DFT results

Ti4O5 in I4/m, tetragonal (ε_biax = +2% in the (100) plane) was studied in PBEsol, where its electronic DOS in a window of about ±0.2 eV centered on the Fermi energy equals 0.462 states/eV per atom, its elastic strain energy equals 11.28 meV atom⁻¹ and its avg. in-plane stress (+ = tension) equals 8.778 GPa.
Within BEEF-vdW, HfNiSi2 in Pmn21 is found to have an electronic DOS in a window of about ±0.2 eV centered on the Fermi energy of 0.292 states/eV per atom.
V4ZnC2As in P-6m2, hexagonal (+0.75% axial strain in the [11-20] direction) was studied in PBEsol, where its electronic DOS in a window of about ±0.2 eV centered on the Fermi energy equals 0.529 states/eV per atom, its elastic strain energy equals 0.586 meV atom⁻¹ and its σ_uniaxial (tensile > 0) equals 2.120 GPa.
YGe2 in P6/mmm, hexagonal was studied in HSE12s, where its electronic DOS in a window of about ±0.2 eV centered on the Fermi energy equals 0.411 states/eV per atom and its ⟨vF⟩ equals 8.125 10⁵ m/s.
Within r2SCAN, PdIn2F5 in P4/mmm, tetragonal (ε_biax = -1% in the (001) plane) is found to have an electronic DOS in a window of about ±0.2 eV centered on the Fermi energy of 0.070 states/eV per atom, an elastic strain energy of 1.075 meV atom⁻¹ and an avg. in-plane stress (+ = tension) of -0.453 GPa.
Y4SnSbS2 in P2/m, monoclinic was studied in optPBE-vdW, where its electronic DOS in a window of about ±0.2 eV centered on the Fermi energy equals 0.333 states/eV per atom.
Within MS-B86bl, Rh3ReAs4 in Pm is found to have an electronic DOS in a window of about ±0.2 eV centered on the Fermi energy of 0.526 states/eV per atom.
Pt3AgIn2 in P4/mmm was studied in mBEEF, where its electronic DOS in a window of about ±0.2 eV centered on the Fermi energy equals 0.367 states/eV per atom.
Within LAK, Mo3Sn in Pm-3n, cubic (in the unit cell of Cr3Sn) is found to have an electronic DOS in a window of about ±0.2 eV centered on the Fermi energy of 0.379 states/eV per atom.
Cu5SnSi in P4/mmm, tetragonal was studied in PBEsol+D3, where its electronic DOS in a window of about ±0.2 eV centered on the Fermi energy equals 0.292 states/eV per atom.
Within vdW-DF2, IrIn2 in Fm-3m, cubic (in the unit cell of IrPb2) is found to have an electronic DOS in a window of about ±0.2 eV centered on the Fermi energy of 0.670 states/eV per atom, a ⟨vF⟩ of 6.082 10⁵ m/s, a polycrystalline shear modulus in the Voigt-Reuss-Hill approximation of 14.31 GPa, a Young's modulus E in the Hill approximation of 36.32 GPa, a c11 of 53.03 GPa and a c12 of 12.89 GPa.
Within PBEsol, WNi7 in I4/mmm, tetragonal is found to have an electronic DOS in a window of about ±0.2 eV centered on the Fermi energy of 1.024 states/eV per atom.
W3Co2Al3 in P-62m was studied in HISS, where its electronic DOS in a window of about ±0.2 eV centered on the Fermi energy equals 0.327 states/eV per atom.
TaS2 (tantalum(IV) sulfide) in R-3m, rhombohedral (-2% axial strain in the [11-20] direction) was studied in rev-vdW-DF2, where its electronic DOS in a window of about ±0.2 eV centered on the Fermi energy equals 0.487 states/eV per atom, its ⟨vF⟩ equals 5.330 10⁵ m/s, its elastic strain energy equals 4.196 meV atom⁻¹ and its σ_uniaxial (tensile > 0) equals -3.351 GPa.
Within PBEsol, TaNi7 in Fm-3m, cubic (in the unit cell of CrNi7) is found to have an electronic DOS in a window of about ±0.2 eV centered on the Fermi energy of 1.226 states/eV per atom, a spin polarization near the Fermi level of -19.25 % and a highest spin magnetic moment among all atomic sites of 0.259 μB.
Within r2SCAN, TaRuCoGa in F-43m (+2% biaxial strain in the (111) plane, other dimensions held) is found to have an electronic DOS in a window of about ±0.2 eV centered on the Fermi energy of 0.339 states/eV per atom, a ⟨vF⟩ of 3.835 10⁵ m/s, a spin polarization near the Fermi level of 95.07 %, a highest spin magnetic moment among all atomic sites of 1.214 μB, a μ_orb of the most magnetic element of 0.049 μB and an elastic strain energy of 17.67 meV atom⁻¹.
SrAu2B2 in Fddd was studied in HSE06, where its electronic DOS in a window of about ±0.2 eV centered on the Fermi energy equals 0.297 states/eV per atom.
Li4Au3Sb in I4/mmm, tetragonal was studied in BEEF-vdW, where its electronic DOS in a window of about ±0.2 eV centered on the Fermi energy equals 0.168 states/eV per atom.
ZrMoCN in R3m, rhombohedral (at p = 6 GPa) was studied in r2SCAN, where its electronic DOS in a window of about ±0.2 eV centered on the Fermi energy equals 0.355 states/eV per atom and its ⟨vF⟩ equals 5.182 10⁵ m/s.
Rh4CuAl5 in P4/mmm (+1.2% biaxial strain in the (001) plane) was studied in r2SCAN (remark: doubtful), where its electronic DOS in a window of about ±0.2 eV centered on the Fermi energy equals 0.262 states/eV per atom.
Within MS1, Ag2Cu3CoSn2 in Pm (at 8 GPa) is found to have an electronic DOS in a window of about ±0.2 eV centered on the Fermi energy of 0.445 states/eV per atom.
Within r2SCAN-L, TiPd austenite is found to have an electronic DOS in a window of about ±0.2 eV centered on the Fermi energy of 1.620 states/eV per atom and a ⟨vF⟩ of 3.384 10⁵ m/s.
BaLaTi2O6 in P4/mmm (at 10 GPa) was studied in SCAN, where its electronic DOS in a window of about ±0.2 eV centered on the Fermi energy equals 0.254 states/eV per atom.
Nb3CuFe2 in P4/mmm was studied in mTASK, where its electronic DOS in a window of about ±0.2 eV centered on the Fermi energy equals 0.744 states/eV per atom, its spin polarization near the Fermi level equals 6.33 % and its highest spin magnetic moment among all atomic sites equals 2.552 μB.